Simulation summary

Calculations on Ba2SrWO6 in No. 87 with r2SCAN yield a mean atomic volume of 16 Å^3/atom.
Calculations on Ba2ZnP2 in No. 36 with HSE06 yield a calculated band gap of 0.7 eV.
With HSE06, we obtain for CdFePa2O8 in No. 82 a calculated min. direct gap of 1.80 eV and a calculated energy gap including spin-orbit interaction of 1.64 eV.
Calculations on K3NaPa2Se6 in No. 12 with r²SCAN+rVV10 yield a mean atomic volume of 30 Å^3/atom.
With r2SCAN, we obtain for Y4CuGe8 in No. 25 a nearest-neighbour Cu–Ge distance of 2.35 angstrom, a shortest Ge–Ge distance of 2.49 angstrom and a nearest-neighbour Y–Ge distance of 2.97 angstrom.
Calculations on HfRh3B in Pm-3m with r2SCAN yield an average net Bader charge per Hf atom of 1.90 e, an average net Bader charge per Rh atom of -0.64 e and an average net Bader charge per B atom of 0.04 e.
With r2SCAN, we obtain for SrCo2AsP in I4mm a real relative permittivity (n² − k²) at 633 nm of 1.3 and an imaginary part of the dielectric constant at a wavelength of 633 nm of 12.
Calculations on ScPd4Au4 in No. 139 with r2SCAN yield a nearest-neighbour Sc–Pd distance of 2.80 angstrom and a nearest-neighbour Pd–Au distance of 2.81 angstrom.
Calculations on Ir4Zn2InSn in No. 123 with r2SCAN yield a real relative permittivity (n² − k²) at 633 nm of 2.8 and an imaginary part of the dielectric constant at a wavelength of 633 nm of 17.
Calculations on KGaTe3 in No. 1 with r²SCAN+rVV10 yield a conduction-band effective mass at 22° from [10−1] of 1.0 m_e, a m_e* at 14° from the (010) plane normal of 2.2 m_e and an electron m* at 18° relative to the a axis of 4.9 m_e.
With r2SCAN, we obtain for MgCoRuSn in No. 216 an avg. spin mag. moment per Co (own + induced) of 0.71 μ_B.
With r²SCAN+U, we obtain for SrV2SbO8 in No. 12 (remark: metallic, and in good metals electrons carry most of the heat) a Pugh's ductility index (B/G) of 1.62, a speed of sound (longitudinal) of 4.87 km s⁻¹, a transverse sound velocity of 2.84 km s⁻¹, an average elastic wave velocity v_m of 3.15 km s⁻¹, a Debye temp. of 380 K and a κ_min of 0.97 W m⁻¹ K⁻¹.
With r²SCAN with spin–orbit coupling, we obtain for Mg2Ga2Se3S2 in No. 164 an E_g (r2SCAN+SOC) of 1.06 eV.
Calculations on Ba2CuTaO6 in No. 225 with r2SCAN yield an AFM–PM transition temperature T_N of 237 K, a MFA critical temperature T_c of 323 K, a Θ_CW of -306 K, a magnon band width of 99 meV and a speed of the fastest magnons of 69 km s⁻¹.
With r²SCAN+rVV10, we obtain for C14H7N4O12Rb in No. 2 an elastic tensor component C11 of 21.4 GPa, an elastic tensor component C12 of 9.3 GPa, an elastic tensor component C13 of 11.0 GPa, an elastic tensor component C22 of 23.7 GPa, an elastic tensor component C23 of 10.3 GPa and an elastic tensor component C33 of 22.2 GPa.
With r2SCAN, we obtain for Cs2NaAg3F12 in No. 148 an electron effective mass in the ab plane of 47 m_e and a m_e*[001] of 33 m_e.
Calculations on rubidium hexahydroxostannate(IV) in No. 148 with r2SCAN yield a bandgap (r2SCAN, SOC not included) of 4.50 eV.
With r2SCAN, we obtain for Y2Ni2Zn3 in C2/m a mean atoms-in-molecules (AIM) basin volume for Y of 16.0 Å3, a mean atoms-in-molecules (AIM) basin volume for Ni of 17.8 Å3 and a mean atoms-in-molecules (AIM) basin volume for Zn of 17.4 Å3.
With r2SCAN, we obtain for Rh2AuAl in No. 123 a formation energy per atom of -0.5 eV atom⁻¹.
With r2SCAN, we obtain for MgCo5Ga4 in No. 123 a modulus of rigidity of 91.1 GPa, an elastic modulus (E) of 222 GPa, a Poisson's ratio of 0.22, a ρ of 8.18 g cm⁻³, a bulk modulus (K) of 130 GPa and an elastic anisotropy (universal index) of 0.40.
Calculations on Cs2Pt(CN)4Br2 in No. 15 with r2SCAN yield a ρ of 3.80 g cm⁻³.
Calculations on InCrS3 in No. 11 with r²SCAN+rVV10 yield a m*_h,∥c of 0.44 m_e, a m_h* along b of 1.8 m_e and an effective mass of holes normal to the (100) plane of 3.0 m_e.
With r2SCAN, we obtain for KAg2AsO4 in No. 121 a mean atoms-in-molecules (AIM) basin volume for K of 17.9 Å3, a mean atoms-in-molecules (AIM) basin volume for Ag of 19.8 Å3, a mean atoms-in-molecules (AIM) basin volume for As of 7.8 Å3 and a mean atoms-in-molecules (AIM) basin volume for O of 14.2 Å3.
With HSE06, we obtain for Rb2HoTmS4 in P2/m (remark: 4f levels left out) a calculated min. direct gap of 3.22 eV.